DFT results

According to r²SCAN, MgPtCu4 (F-43m) has a permittivity at 633 nm (ε1) of -7.3 and a permittivity at 633 nm (ε2) of 23.
At the r²SCAN level, RhPdZn6 (P4/mmm) shows a permittivity at 633 nm (ε1) of -8.3 and a permittivity at 633 nm (ε2) of 5.9.
At the r²SCAN level, SrRhPt (Imma) shows a permittivity at 633 nm (ε1) of -10 and a permittivity at 633 nm (ε2) of 19.
At the r²SCAN level, Ca2Ag3Zn4Al (P-4m2) shows a permittivity at 633 nm (ε1) of -19 and a permittivity at 633 nm (ε2) of 9.0.
According to r²SCAN, MgInGa (F-43m) has a permittivity at 633 nm (ε1) of 19 and a permittivity at 633 nm (ε2) of 31.
According to r²SCAN, Sc3Pd2Ag (P4/mmm) has a permittivity at 633 nm (ε1) of -4.7 and a permittivity at 633 nm (ε2) of 5.9.
According to r²SCAN, SrNiAl4 (Pmma) has a permittivity at 633 nm (ε1) of 1.9 and a permittivity at 633 nm (ε2) of 29.
According to r²SCAN, Y2ScPdGa3Ge2 (Amm2) has a permittivity at 633 nm (ε1) of 5.1 and a permittivity at 633 nm (ε2) of 23.